Al$_{2}$Si$_{5}$C$_{5}$N$_{2}$ (space group R3m, No. 160) by r2SCAN+rVV10 → formation energy per atom -0.68 eV per atom
YZrPd6 (space group P4/mmm) by r2SCAN → formation energy per atom -0.88 eV per atom
CdO2 (space group P42/mnm) by r2SCAN → formation energy per atom -0.21 eV per atom
Mn$_{2}$Al$_{3}$ (space group I4/mmm, No. 139) by r2SCAN → formation energy per atom -0.26 eV per atom [observed: Mn2Al3 (phase not stated): formation enthalpy -15.3 kcal/mol (298 K)]
Lu$_{3}$YO$_{6}$ (space group Ia$\bar{3}$, No. 206) by HSE06 → formation energy per atom -3.69 eV per atom
Mg$_{5}$Sc$_{2}$O$_{8}$ (space group I4/mmm, No. 139) by r2SCAN → formation energy per atom -3.14 eV per atom
Mn$_{2}$AlB$_{4}$ (space group Immm, No. 71) by r2SCAN → formation energy per atom -0.26 eV per atom
Ni$_{3}$Ge (space group P6$_{3}$/mmc, No. 194) by r2SCAN → formation energy per atom -0.21 eV per atom [observed: Ni3Ge (Pm-3m): formation enthalpy -117 kJ/mol, or -0.303 eV/atom]